Computed values

CdSnO3 [C2/m], (100) surface, 17.4 Å film / optB88-vdW / surface energy per unit area 0.85 J/m2
CoMnTaSc(110) slab [P4mm], film thickness 10.8 Å / DFT (r2SCAN) (remark: doubtful) / surface energy per unit area 2.49 J/m2
GaBNSb(11-20) slab [P3m1], film thickness 3.4 Å / DFT-PBE (remark: doubtful: it includes the strain energy of another functional's geometry) / surface energy per unit area 0.23 J/m2
Li3AlGa2S3Se3 [Cm], (010) surface, 16.5 Å film / r2SCAN+SOC (remark: doubtful: it includes the strain energy of another functional's geometry) / surface energy per unit area 0.32 J/m2
TlCu2Se2(100) slab [I4/mmm], film thickness 3.8 Å / DFT (r2SCAN) / surface energy per unit area 0.30 J/m2
TaNbCN [Cm], (010) surface, 7.5 Å film / DFT (LDA) (remark: doubtful: it includes the strain energy of another functional's geometry) / surface energy per unit area 3.29 J/m2
LaPd2Al2 [P4/nmm], (100) surface, 8.8 Å film / DFT-PBEsol / surface energy per unit area 1.32 J/m2
Co2Fe3(0001) slab [R-3m], film thickness 4.1 Å / CHGNet 0.3.0 (machine-learned potential) / surface energy per unit area 1.60 J/m2